Simulation summary

BaPtGe3 [#107], Fe dopant on a Pt site, substitution level 1/5 by r2SCAN+rVV10 => substitution energy 2.54 eV
L12 titanium trialuminide, Bi dopant on a Ti site, substitution level 1/8 by WC (remark: doubtful: it includes the strain energy of another functional's geometry) => substitution energy 4.12 eV
NiTeO2 [R-3m], F substituting for O, 1 in 16 by DFT-PBEsol (remark: doubtful) => substitution energy -0.97 eV
silver sesquioxide [#43], Pd dopant on an Ag site, substitution level 1/12 by DFT-HSE06 (remark: doubtful: it includes the strain energy of another functional's geometry) => substitution energy -0.85 eV
MgRh3In2 [#164], Pb dopant on an In site, substitution level 1/12 by MS-B86bl (remark: doubtful: it includes the strain energy of another functional's geometry) => substitution energy 0.86 eV
La-438 [#69], Cl dopant on an O site (site 1 of 3), substitution level 1/16 by DFT-PBEsol (remark: doubtful) => substitution energy 2.87 eV
W2Ru5Co [#38], Zr dopant on a W site (site 1 of 2), substitution level 1/8 by DFT (LDA) (remark: doubtful: it includes the strain energy of another functional's geometry) => substitution energy 0.08 eV
CaMgTi2O6 [#146], Ga dopant on a Mg site, substitution level 1/4 by DFT (LDA) (remark: doubtful: it includes the strain energy of another functional's geometry) => substitution energy 3.21 eV
NbAu2 [#191], Pb dopant on a Nb site, substitution level 1/9 by SevenNet-0 (machine-learned potential) => substitution energy 1.29 eV
Np2Pd2In [P4/mbm], Cd substituting for In, 1 in 6 by rVV10 (remark: not the ground state; doubtful: it includes the strain energy of another functional's geometry) => substitution energy 0.09 eV
La2Au3AgAl4 [C222], Sn substituting for Al (site 2 of 3), 1 in 12 by DFT-PBEsol => substitution energy 0.26 eV
Bi8Te3 [#12], In dopant on a Bi site (site 4 of 4), substitution level 1/24 by rVV10 (remark: doubtful) => substitution energy 0.63 eV
HfZrCTe [#186], I dopant on a Te site, substitution level 1/8 by DFT-HSE06 (remark: doubtful) => substitution energy 1.20 eV
Y3CuGeS7 [#173], Se dopant on a S site (site 2 of 3), substitution level 1/28 by DFT-PBEsol => substitution energy 0.45 eV
BeHgZn2S4 [#160], Cd dopant on a Zn site (site 2 of 2), substitution level 1/8 by DFT-PBEsol => substitution energy 0.57 eV
HfZr2TaS8 [#12], P dopant on a S site (site 3 of 4), substitution level 1/16 by r2SCAN+D3(BJ) => substitution energy 2.64 eV
Ta2GaC MAX phase, O dopant on a C site, substitution level 1/8 by DFT-HSE06 => substitution energy 0.11 eV
Hf3Ta2Ge3 [#193], Sn dopant on a Ge site, substitution level 1/12 by DFT-HSE06 (remark: doubtful: it includes the strain energy of another functional's geometry) => substitution energy 1.22 eV
WMoSi4C6 [#156], B dopant on a Si site (site 1 of 4), substitution level 1/16 by r2SCAN+SOC (remark: doubtful: it includes the strain energy of another functional's geometry) => substitution energy 1.66 eV
Ga2Al3BAs6 [#6], In dopant on a Ga site (site 2 of 2), substitution level 1/4 by DFT-HSE06 (remark: doubtful: it includes the strain energy of another functional's geometry) => substitution energy 0.50 eV
W3MoS5Te3 [#6], Cl dopant on a S site (site 4 of 5), substitution level 1/10 by r2SCAN+D3(BJ) => substitution energy 1.18 eV
V2NbMoS8 [#44], Cd dopant on a vanadium site, substitution level 1/4 by PET-OMat-S (machine-learned potential) (remark: doubtful: it includes the strain energy of another functional's geometry) => substitution energy 3.98 eV
TiSnPt2Se8 [#2], Nb dopant on a Pt site, substitution level 1/4 by MS-B86bl (remark: doubtful: it includes the strain energy of another functional's geometry) => substitution energy -0.58 eV
Ca2Cr2O5 [Cm], Mg substituting for Cr (4-fold site), 1 in 8 by r2SCAN+rVV10 (remark: not the ground state; doubtful: it includes the strain energy of another functional's geometry) => substitution energy -2.06 eV